Within r²SCAN ΔSCF, an In atom (with a share of the trapped electrons; neighbours O at 2.20, 2.20, 2.25 and 2.31 Å; nearest metal In at 2.99 Å; 1.68 Å from the defect) at an O vacancy (charge 0; the missing O was bonded to 3 In; nearest metals In at 1.7 Å, In at 2.1 Å, In at 2.1 Å, In at 3.1 Å and In at 3.6 Å) in amorphous mixed oxide of indium, gallium and zinc in the atomic proportions 10:1:1 (remark: not checked against measurements; a learned potential made the glass) is found to have a core-electron binding energy shift ΔCEBE of In 3d from the In mean in the defect-free film of -0.10 eV.
Within r²SCAN ΔSCF, an In atom (with a share of the trapped electrons; neighbours O at 2.07, 2.15, 2.25 and 2.50 Å; nearest metal In at 2.86 Å; 2.55 Å from the defect) at interstitial H (charge -1; as a hydroxyl; nearest metals Zn at 2.5 Å, Zn at 2.5 Å, In at 2.6 Å, Ga at 2.7 Å and Ga at 2.9 Å) in low-density a-InGaZnO4 model with ρ = 5.53 g·cm⁻³ (remark: not checked against measurements; a learned potential made the glass; metals trap two of the electrons, and in HSE06 such forms are almost never as stable as charge +1; without the cell's charged background, about 0.2 eV higher per unit of positive charge) is found to have a core-electron binding energy shift ΔCEBE of In 3d from the In mean in the defect-free film of 0.01 eV.